Simulation summary

r2SCAN+U predicts that trigonal NiMn(SeO4)2 (P-3m1, No. 164) has a net spin moment of 0.00 Bohr magnetons per atom.
r2SCAN meta-GGA gives rhombohedral TaMo2Fe9 (R-3m, No. 166) a net spin moment of 1.76 Bohr magnetons per atom.
r2SCAN meta-GGA predicts that tetragonal FeAgGa (P4/nmm, No. 129) has a net spin moment of 0.80 Bohr magnetons per atom.
r2SCAN meta-GGA predicts that monoclinic YAu2(SO4)4 (C2/m, No. 12) has a net spin moment of 0.04 Bohr magnetons per atom.
r2SCAN+rVV10 gives triclinic TlCuI2Br6 (P-1, No. 2) a net spin moment of 0.00 Bohr magnetons per atom.
r2SCAN+rVV10 gives monoclinic Tl3Ba2NpTe6 (C2/m, No. 12) a net spin moment of 0.00 Bohr magnetons per atom.
r2SCAN meta-GGA gives triclinic NiV3S6 (P-1, No. 2) a net spin moment of 0.30 Bohr magnetons per atom.
r2SCAN+rVV10 gives triclinic Na2InNpCl8 (P-1, No. 2) a net spin moment of 0.33 Bohr magnetons per atom.
r2SCAN meta-GGA gives tetragonal Co2NiSi (I-4m2, No. 119) a net spin moment of 0.68 Bohr magnetons per atom.
r2SCAN meta-GGA gives tetragonal ScMn4Si2 (P42/mnm, No. 136) a net spin moment of 0.00 Bohr magnetons per atom.
r2SCAN meta-GGA predicts that tetragonal Ca2LaMg (I4/mmm, No. 139) has a net spin moment of 0.00 Bohr magnetons per atom.
r2SCAN meta-GGA gives monoclinic CuPd2O5 (C2/c, No. 15) a net spin moment of 0.00 Bohr magnetons per atom.
r2SCAN meta-GGA gives orthorhombic TiFeSn (Pnma, No. 62) a net spin moment of 0.00 Bohr magnetons per atom.
r2SCAN+rVV10 predicts that Cs2LiAmI6 (Fm-3m) has a net spin moment of 0.60 Bohr magnetons per atom.
r2SCAN meta-GGA gives monoclinic AgCrO4 (P21/c, No. 14) a net spin moment of 0.00 Bohr magnetons per atom.
r2SCAN meta-GGA predicts that Sc2CoP (Amm2) has a net spin moment of 0.00 Bohr magnetons per atom.
r2SCAN+rVV10 gives trigonal Ta2WTe2Se4 (P3m1, No. 156) a net spin moment of 0.17 Bohr magnetons per atom.
r2SCAN meta-GGA gives tetragonal CrFe2Ir (I4/mmm, No. 139) a net spin moment of 0.73 Bohr magnetons per atom.
r2SCAN+rVV10 gives rhombohedral yttrium dichloride (R3m, No. 160) a net spin moment of 0.33 Bohr magnetons per atom.
r2SCAN meta-GGA predicts that tetragonal Ba4Pu3O10 (I4/mmm, No. 139) has a net spin moment of 0.00 Bohr magnetons per atom.
r2SCAN+U predicts that rhombohedral Ba4Mn3ThO12 (R-3m, No. 166) has a net spin moment of 0.00 Bohr magnetons per atom.
r2SCAN meta-GGA gives orthorhombic InB4O7 (Pmn21, No. 31) a net spin moment of 0.00 Bohr magnetons per atom.
r2SCAN meta-GGA gives cubic Ru2ZnGe (Fm-3m, No. 225) a net spin moment of 0.10 Bohr magnetons per atom.
r2SCAN meta-GGA predicts that Ta2Co5AlB2 (P4/mbm) has a net spin moment of 0.40 Bohr magnetons per atom.
r2SCAN meta-GGA predicts that orthorhombic Y6Co2Pd (Immm, No. 71) has a net spin moment of 0.06 Bohr magnetons per atom.
r2SCAN+U predicts that triclinic HgIn2UI6 (P1, No. 1) has a net spin moment of 0.00 Bohr magnetons per atom.
r2SCAN meta-GGA predicts that ZrCo12B6 (R-3m) has a net spin moment of 0.49 Bohr magnetons per atom.
r2SCAN meta-GGA predicts that tetragonal ScZr2Cu (P4mm, No. 99) has a net spin moment of 0.17 Bohr magnetons per atom.
r2SCAN meta-GGA predicts that orthorhombic TaMnB (Pmma, No. 51) has a net spin moment of 0.10 Bohr magnetons per atom.
r2SCAN+rVV10 predicts that orthorhombic CsNpCuPo3 (Cmcm, No. 63) has a net spin moment of 0.00 Bohr magnetons per atom.
r2SCAN meta-GGA predicts that FeRh6Ir (Fm-3m) has a net spin moment of 0.00 Bohr magnetons per atom.
r2SCAN+U gives triclinic Tl2MnPuCl8 (P-1, No. 2) a net spin moment of 0.75 Bohr magnetons per atom.